Calculated properties

the reaction Ru(PhEt)(chd)* → Ru(cyclo[C(CHCH3)CHCHCHCHCH])(chd)* + H* on Ru(0001) precovered with 1.3 PhEt per nm², 1.59 nm² cell, PhEt: ethylbenzene, chd: 1,3-cyclohexadiene by harmonic transition-state theory on optB88-vdW//rev-vdW-DF2 (remark: the same calculation in rev-vdW-DF2 missed its lab check on clean surfaces' barriers; may be too fast, as any rise to the separated fragments isn't counted) => log10 k_fwd (s⁻¹) at 200 °C 9.0, log10 k_fwd (s⁻¹) at 300 °C 9.8, log10 k_fwd (s⁻¹) at 400 °C 10.3
reaction Mo(Cp)* → Mo(cyclo[CCHCHCHCH])* + H* on Mo(111) by harmonic transition-state theory on RPBE//rev-vdW-DF2 => log10 k_fwd (s⁻¹) at 200 °C 0.1, log10 k_fwd (s⁻¹) at 300 °C 2.3, log10 k_fwd (s⁻¹) at 400 °C 3.9, log10 kb (s⁻¹ per site, unit coverages) at 300 °C 7.0